Simulation summary

We ran r²SCAN+rVV10 on ordered CdTe₀.₇₅Se₀.₂₅ (P4̄3m) (at 300 K) and found that its κ_ph is 3.4 W m-1 K-1, its isotopically pure κ_ph is 3.4 W m-1 K-1, its phonon thermal conductivity for a grain size of 100 nm is 1.8 W m-1 K-1, its thermal diffusivity of the lattice is 2.8 mm²/s, its C_V is 1.22 MJ/(m³ K) and its heat-capacity-weighted phonon–phonon linewidth in per cent of frequency is 3.1.
When CuMg₅O₆ (C2/m) (at 300 K) is calculated with r2SCAN meta-GGA, the phononic part of the thermal conductivity for heat flow along the crystallographic a axis is 13 W m-1 K-1, the lattice thermal conductivity along [010] is 14 W m-1 K-1 and the κ_ph ∥ c is 13 W m-1 K-1.
When beta-vanadium oxyphosphate (Pnma) (at 600 K) is calculated with r2SCAN meta-GGA, the phononic part of the thermal conductivity for heat flow along the crystallographic a axis is 1.8 W m-1 K-1, the lattice thermal conductivity along [010] is 4.8 W m-1 K-1 and the κ_ph ∥ c is 2.1 W m-1 K-1.
When strontium magnesium molybdate (I4/m) (at 300 K) is calculated with r2SCAN meta-GGA, the phononic part of the thermal conductivity for heat flow along the crystallographic a axis is 2.4 W m-1 K-1, the lattice thermal conductivity along [010] is 2.4 W m-1 K-1 and the κ_ph ∥ c is 2.6 W m-1 K-1.
We ran r²SCAN+U on CoNb2O6 (Pbcn) (at 300 K) and found that its κ_ph is 5.5 W m-1 K-1, its isotopically pure κ_ph is 5.5 W m-1 K-1, its phonon thermal conductivity for a grain size of 100 nm is 4.0 W m-1 K-1, its thermal diffusivity of the lattice is 2.0 mm²/s, its C_V is 2.75 MJ/(m³ K) and its heat-capacity-weighted phonon–phonon linewidth in per cent of frequency is 2.0.
When Ag₂Cr₃SbS₈ (R3̄m) (at 600 K) is calculated with r2SCAN meta-GGA, the κ_ph is 2.1 W m-1 K-1, the isotopically pure κ_ph is 2.2 W m-1 K-1, the phonon thermal conductivity for a grain size of 100 nm is 1.6 W m-1 K-1, the thermal diffusivity of the lattice is 1.0 mm²/s, the C_V is 2.05 MJ/(m³ K) and the heat-capacity-weighted phonon–phonon linewidth in per cent of frequency is 2.7.
We ran r²SCAN+rVV10 on CrP₂Se₆ (R3) (at 600 K) (remark: metallic, and in good metals electrons carry most of the heat; the lattice part leaves out scattering by electrons, so may be too high) and found that its κ_ph is 1.6 W m-1 K-1, its isotopically pure κ_ph is 1.6 W m-1 K-1, its phonon thermal conductivity for a grain size of 100 nm is 1.2 W m-1 K-1, its thermal diffusivity of the lattice is 0.98 mm²/s, its C_V is 1.66 MJ/(m³ K) and its heat-capacity-weighted phonon–phonon linewidth in per cent of frequency is 3.7.
We ran r2SCAN meta-GGA on LaRhIrO₆ (P3̄1c) (at 300 K) and found that its phononic part of the thermal conductivity for heat flow along the crystallographic a axis is 5.4 W m-1 K-1, its lattice thermal conductivity along [010] is 5.4 W m-1 K-1 and its κ_ph ∥ c is 4.2 W m-1 K-1.